Calculated properties

We ran HSE06 on r2SCAN geometries on an O atom (bonded to 1 In and 2 Ga; 3.43 Å from the defect) at an O vacancy (charge 0; the missing O was bonded to 1 In and 2 Zn; nearest metals Zn at 1.9 Å, In at 1.9 Å, Zn at 2.3 Å, Ga at 2.8 Å and Ga at 3.0 Å) in am-InGaZnO4 (remark: such values missed their lab check; a learned potential made the glass) and found that its quadrupole coupling C_Q of ¹⁷O is 5.73 MHz.